Computed values

## clinopyroxene CaMgGe2O6, holes
HSE06+SOC results
Seebeck coefficient at 600 K and a carrier concentration of 1e+18 cm⁻³: 757 μV K⁻¹
Seebeck coefficient at 600 K and a carrier concentration of 1e+19 cm⁻³: 559 μV K⁻¹
Seebeck coefficient at 600 K and a carrier concentration of 1e+20 cm⁻³: 361 μV K⁻¹
Seebeck coefficient at 600 K and a carrier concentration of 1e+21 cm⁻³: 170 μV K⁻¹

## In1 Rh3 Se2 Sn1 (R-3m, no. 166), electrons
r2SCAN+SOC results
remark: The undoped crystal's own electrons and holes change the coefficient by 10 μV/K or more up to 10²¹ per cm³ at 300 K, up to 10²¹ at 600 K and up to 10²¹ at 900 K, and the second set's often at heavier doping and lower temperature too. Those values hang on the overlap, and on giving electrons and holes the same relaxation time. r2SCAN can close a real gap. HSE06 gives these bands no gap
Seebeck coefficient at 600 K and a carrier concentration of 1e+18 cm⁻³: -17 μV K⁻¹
Seebeck coefficient at 600 K and a carrier concentration of 1e+19 cm⁻³: -17 μV K⁻¹
Seebeck coefficient at 600 K and a carrier concentration of 1e+20 cm⁻³: -20 μV K⁻¹
Seebeck coefficient at 600 K and a carrier concentration of 1e+21 cm⁻³: -39 μV K⁻¹

## Li1 O8 W2 Y1 (P2/c, no. 13), electrons
r2SCAN+SOC results
remark: The electrons are so heavy that they may hop rather than move in bands, which the calculation assumes
Seebeck coefficient at 600 K and a carrier concentration of 1e+18 cm⁻³: -789 μV K⁻¹
Seebeck coefficient at 600 K and a carrier concentration of 1e+19 cm⁻³: -590 μV K⁻¹
Seebeck coefficient at 600 K and a carrier concentration of 1e+20 cm⁻³: -392 μV K⁻¹
Seebeck coefficient at 600 K and a carrier concentration of 1e+21 cm⁻³: -194 μV K⁻¹

## Ba1 Mg2 O3 (Immm, no. 71), electrons
r2SCAN+SOC results
Seebeck coefficient at 600 K and a carrier concentration of 1e+18 cm⁻³: -522 μV K⁻¹
Seebeck coefficient at 600 K and a carrier concentration of 1e+19 cm⁻³: -326 μV K⁻¹
Seebeck coefficient at 600 K and a carrier concentration of 1e+20 cm⁻³: -150 μV K⁻¹
Seebeck coefficient at 600 K and a carrier concentration of 1e+21 cm⁻³: -54 μV K⁻¹